DFT (r2SCAN) predicts that an O atom (bonded to 1 In, 1 Ga and 2 Zn; 2.76 Å from the defect) at an O vacancy (charge 0; the missing O was bonded to 1 In, 1 Ga and 2 Zn; nearest metals In at 1.7 Å, Zn at 1.9 Å, Zn at 2.1 Å, Ga at 2.6 Å and In at 3.3 Å) in a-InGaZnO4 (remark: not checked against measurements; a learned potential made the glass; with the core hole its sign may differ) has an initial-state oxygen 1s core-electron binding energy minus its mean value in the film without defects of 0.20 eV and an O 1s binding energy shift without final-state effects, relative to the same atom in the absence of the defect of 0.07 eV.